Ca₂Cd₂SbAsI₂ (space group Fmm2); PBE; effective mass of electrons 0.23 m_e
Na₄Mg₄Sb₃P (space group Cm); BLYP; effective mass of electrons 0.12 m_e
In₃GaSe₃S (space group Pm), sheet, thickness of 2 layers; LDA; effective mass of electrons 0.16 m_e
SnBiSbTe₄ (space group C2/m), sheet, thickness of 2 layers; r2SCAN+rVV10; effective mass of electrons 0.13 m_e
Ge₂CO₂ (space group I-4m2), sheet, thickness of 2 layers; PBEsol+D3(BJ); effective mass of electrons 0.31 m_e
Mg₃ZnGe₂Si₂N₈ (space group P1); LDA; effective mass of electrons 0.31 m_e
SnGeBi4Te8 (space group C2/m); rev-vdW-DF2; effective mass of electrons 0.12 m_e
In₆AlGaP₈ (space group P1); PBE; effective mass of electrons 0.08 m_e
GaAuS₃ (space group Cc); PBE; effective mass of electrons 0.82 m_e
BaSrHfSnO₆ (space group P2/m); PBEsol; effective mass of electrons 0.36 m_e
Hf₂TiS₆ (space group C2/m), sheet, thickness of 2 layers; rSCAN; effective mass of electrons 0.58 m_e
AlGa3Te2Se2 (space group P3m1); LDA; effective mass of electrons 0.10 m_e